Calculated properties

DFT-PBEsol run on Zn4Pd2GaAl (space group P-6m2) finished: bulk modulus = 121 GPa
PET-OMAD-S (machine-learned potential) run on Ta3Nb2W (space group Cmmm) finished: bulk modulus = 177 GPa
PET-MAD-S 1.6 (machine-learned potential) run on InAl5P3Bi3 (space group P3m1) finished: bulk modulus = 56 GPa
DFT-PBEsol run on Nb4N3 (space group Cmmm) finished: bulk modulus = 304 GPa
DFT-HSE06 run on Ge2SO3 (space group P2_1) finished: bulk modulus = 23 GPa
DFT-PBEsol run on SrPt3P (space group P4mm) finished: bulk modulus = 150 GPa
DFT-HSE06 run on V2Pd (space group P4/nmm) finished: bulk modulus = 197 GPa
DFT-PBEsol run on Cd4SSeTe2 (space group Amm2) finished: bulk modulus = 48 GPa
MACE-MPA-0+D3(BJ) (machine-learned potential) run on gallium tantalate (GaTaO4) (space group F-43m) finished: bulk modulus = 81 GPa
PET-OMAD-S (machine-learned potential) run on ScHfTi4 (space group P-6) finished: bulk modulus = 90 GPa
PET-OMAD-S (machine-learned potential) run on Y4N2Br3Cl3 (space group Cm) finished: bulk modulus = 17 GPa
PET-MAD-S 1.6 (machine-learned potential) run on Cs2SICl3Br2 (space group Fmm2) finished: bulk modulus = 10 GPa
DFT (LDA) run on Y2SnSe4 (space group C2/m) finished: bulk modulus = 47 GPa
HSE06+D3(BJ) run on Sn3SSe5 (space group P3m1) finished: bulk modulus = 41 GPa
PET-OMat-S (machine-learned potential) run on AgGaSn (space group Fmmm) finished: bulk modulus = 53 GPa
DFT-HSE06 run on copper thiophosphate (Cu3PS4) (space group P-43m) finished: bulk modulus = 77 GPa
PET-OMat-S (machine-learned potential) run on Co4Pt (space group Immm) finished: bulk modulus = 166 GPa
MACE-MPA-0 (machine-learned potential) run on Cu2ZnSnS2TeSe (space group Cm) finished: bulk modulus = 54 GPa
DFT-PBEsol run on Mg3ZnO (space group Pm-3m) finished: bulk modulus = 72 GPa
DFT-HSE06 run on HfFe4Pd (space group F-43m) finished: bulk modulus = 145 GPa
PET-MAD-S 1.6 (machine-learned potential) run on GaAlSSe2 (space group Cc) finished: bulk modulus = 34 GPa
PET-MAD-S 1.6 (machine-learned potential) run on Zr6Zn2P (space group P-62m) finished: bulk modulus = 103 GPa
DFT-PBEsol run on TiNi6P4 (space group P-6m2) finished: bulk modulus = 210 GPa
DFT-PBEsol run on Sc3Te2Se (space group P-3m1) finished: bulk modulus = 75 GPa